First-principles data

Task: estimate the PBE0-D3(BJ)//ωB97X-D3(BJ) result for gaseous BH (name: boron monohydride) (remark: not checked against measurements; more diffuse functions might bind the anion more).
Answer: EA_ad 0.38 eV and vertical detachment energy (VDE) of the anion 0.37 eV

Q: What does ωB97M-V//ωB97X-D3(BJ) give for gaseous AlCl2(OH) (name: dichloro(hydroxo)aluminium)?
A: The positive-ion energy change on relaxing from the neutral's geometry is -0.67 eV.

Q: What does LAK on r2SCAN geometries give for an In atom (with a share of the trapped electrons; neighbours O at 2.17, 2.20, 2.34 and 2.45 Å; nearest metal Zn at 2.68 Å; 2.53 Å from the defect) at interstitial H (charge -1; as a hydroxyl; nearest metals Zn at 2.5 Å, Zn at 2.5 Å, In at 2.5 Å, Zn at 2.6 Å and Zn at 2.8 Å) in amorphous In-Zn oxide (In:Zn = 1:2) (remark: such values missed their lab check, which had only other elements; a learned potential made the glass; metals trap two of the electrons, and in HSE06 such forms are almost never as stable as charge +1)?
A: The ¹¹⁵In quadrupole coupling C_Q (eQV_zz/h) is -389 MHz and the quadrupole asymmetry parameter η is 0.27.

Task: estimate the RPBE on rescaled r2SCAN geometries result for a free-standing [100] nanowire (d = 0.65 nm) of cubic Ta [Im-3m] (6 atoms per repeat) (remark: this method missed its lab check on elements' work functions).
Answer: Φ 3.57 eV

Task: estimate the r2SCAN + one-dimensional multiphonon theory with HSE06 coupling result for the germanium–hydrogen complex (Ge_Si–H_i) in diamond cubic Si [Fd-3m] (net spin 0 μB at charge +1 and 1 μB at charge 0) (remark: one charge is never the lowest (negative U); from an extrapolated curve; other routes probably dominate; such values missed their lab check badly, and real capture can be far faster).
Answer: direct nonradiative multiphonon electron capture cross section at T = 300 K, initial charge state +1 1e-14 cm²

Q: What does HSE06 on r2SCAN geometries give for a Zn atom (bonded to 5 O; to 4 O without the defect; 3.07 Å from the defect) at an O vacancy holding two H (charge 0; as two H on metals; the missing O was bonded to 1 Ga and 3 Zn; nearest metals Ga at 1.8 Å, Zn at 2.0 Å, Zn at 2.2 Å, Zn at 2.2 Å and Ga at 3.0 Å) in amorphous phase of In-Ga-Zn-O with 1:3:2 cation stoichiometry (remark: such values missed their lab check; a learned potential made the glass)?
A: The zinc-67 quadrupolar coupling C_Q is -18.5 MHz.

Task: estimate the ωB97M-V//ωB97X-D3(BJ) result for dissociative electron ionisation of an isolated TiH2Cl molecule giving neutral TiHCl, H⁺ and 2 outgoing electrons (remark: not checked against measurements).
Answer: thermodynamic threshold (T = 0 K) 15.95 eV

Task: estimate the DFT (LDA) result for polar o-ZrO2 co-doped on the cation sublattice with Sc (3.12%) and V (3.12%) (stress-free, one quasi-random Zr30ScVO64 cell, single domain, axis 1 the long one and 3 along the polarization as counted from fluorite) (remark: not checked against measurements).
Answer: piezoelectric stress constant e33 -1.85 C/m2, piezoelectric stress constant e31 -1.76 C/m2, piezoelectric stress constant e32 -1.99 C/m2, piezoelectric stress constant e15 -0.22 C/m2 and piezoelectric stress constant e24 0.75 C/m2

Q: What does r2SCAN+rVV10 give for titanium-doped Hf0.5Zr0.5O2, antipolar orthorhombic phase (Pbca), dopant concentration 6.25% of cation sites (clamped to the polar phase's (111) plane at -3% biaxial strain, in its own lowest orientation, one quasi-random Hf15Zr15Ti2O64 cell)?
A: The mean net Bader charge of Ti is 2.36 e, the mean net Bader charge of Hf is 2.72 e, the mean net Bader charge of Zr is 2.68 e and the mean net Bader charge of O is -1.34 e.

Q: What does DFT (r2SCAN) give for an O atom (bonded to 2 In, 1 Ga and 1 Zn; 2.77 Å from the defect) at an O vacancy holding one H (charge +1; as H on metal; the missing O was bonded to 1 In, 1 Ga and 1 Zn; nearest metals In at 1.9 Å, Ga at 2.3 Å, Zn at 2.4 Å, In at 2.8 Å and In at 3.4 Å) in amorphous InGaZnO4 (remark: not checked against measurements; a learned potential made the glass; without the cell's charged background, about 0.2 eV higher per unit of positive charge; with the core hole its sign may differ)?
A: The initial-state chemical shift of the O 1s binding energy from its mean in the defect-free film is 0.38 eV and the initial-state O 1s core-level binding energy shift relative to the same atom in the defect-free structure is -0.17 eV.

Task: estimate the HSE06 on r2SCAN geometries result for an In atom (bonded to 5 O; 2.58 Å from the defect) at an O vacancy (charge +2; the missing O was bonded to 4 In; nearest metals In at 2.0 Å, In at 2.1 Å, In at 2.3 Å, In at 2.6 Å and In at 3.4 Å) in amorphous indium zinc oxide with an atomic In:Zn ratio of 2:1 (remark: such values missed their lab check, which had only other elements; a learned potential made the glass; the sign means little, as η is near 1).
Answer: ¹¹⁵In quadrupole coupling C_Q (eQV_zz/h) -172 MHz

Task: estimate the rev-vdW-DF2 on r2SCAN+rVV10 geometries result for the reaction Si-O + HF → Si-F + H-O of one molecule with one Si-O bond in organosilicate glass (SiCOH) with CH3/Si = 2/3 (Si27C18O45H54 model) (lowest found in a search over such bonds) (remark: the same calculation in r2SCAN+rVV10 missed its lab check on reaction energies; the glass is a bond-switching model).
Answer: reaction energy relative to the gas-phase molecule and the pristine glass (negative = exothermic) -0.70 eV

Q: What does RPBE//rev-vdW-DF2 give for the CH2C(O)CHCO/Cu(111) adsorption system (remark: the same calculation in rev-vdW-DF2 missed its lab check)?
A: The E_form (ref. CH4(g), H2O(g), H2(g)) is 7.99 eV.

Task: estimate the ωB97M-V//PBE0-D3(BJ) result for the gas-phase reaction SiCl3(OiPr) → SiHCl3 + Me2CO (remark: not checked against measurements).
Answer: reaction enthalpy ΔHr at T = 298 K 164.9 kJ mol⁻¹, reaction Gibbs free energy at 298 K and 1 bar 112 kJ mol⁻¹, reaction Gibbs free energy at 500 K and 1 bar 74 kJ mol⁻¹ and reaction Gibbs free energy at 700 K and 1 bar 37 kJ mol⁻¹

Task: estimate the RPBE//r2SCAN+rVV10 result for the reaction Ge2H6(g) → Ge2H5* + H* (dissociative adsorption; Ge2H5 goes to the Ge atom and H to the Si atom) at the two atoms of one dimer (bare Si and bare Ge) on otherwise H-passivated Si(001)-2×1 surface (2.36 nm² cell) (remark: not checked against measurements).
Answer: adsorption energy before reaction (negative if bound) 0.07 eV and ΔE_rxn from the separated reactants to the product -1.45 eV

Q: What does r2SCAN+rVV10 give for a free-standing (-101) film of 8 cation layers cut from monoclinic (P21/c) Hf0.5Zr0.5O2 (Hf and Zr in alternate planes, with 3 × (O replaced by NH) on each face per 35 Å² cell) (remark: not checked against measurements)?
A: The in-plane surface stress τ in the direction of the 5.21 Å cell vector (positive in tension) is 1.25 N/m, the surface stress τ transverse to the 5.21 Å unit-cell edge (τ > 0 tensile) is 0.17 N/m and the magnitude of the surface shear stress along the 5.21 Å cell edge is 0.00 N/m.